First-principles data

Cd₂HgSTe₂ (P3m1, #156) by HSE06 → calculated smallest direct gap 0.360 eV
Y₂PCl₃ (P4/mmm, #123) by PET-MAD-S 1.6 (machine-learned potential) → shear modulus (Hill average) 32.21 GPa, Young's modulus (Hill average) 81.63 GPa, elastic constant C11 138.9 GPa, elastic constant C12 21.30 GPa, elastic constant C13 3.98 GPa, elastic constant C33 192.3 GPa
Sn₂Ge₂SeTe₃ (Cm, #8), uniaxial strain ε = +0.8% along [001] by AM05 → electron effective mass 0.18 m_e
HfSi (Cmmm, #65) by PBEsol → lowest optical phonon at the zone centre (negative if imaginary) 96.45 cm⁻¹
NiCo₂Fe (P4/mmm, #123), -1% equibiaxial strain in (100) by PET-OMat-S (machine-learned potential) → volume 10.9 Å³/atom
RuNbN₂ (P6̄, #174) by SevenNet-l3i5 (machine-learned potential) → volume 11.3 Å³/atom
Al₂PtTi (Fm3̄m, #225), at a pressure of 4.5 GPa by PBEsol → magnetic moment 0.53 μB/atom
As2Te3, sheet, -1.5% uniaxial strain along a shortest lattice vector by PBEsol+D3(BJ) → electron affinity 3.98 eV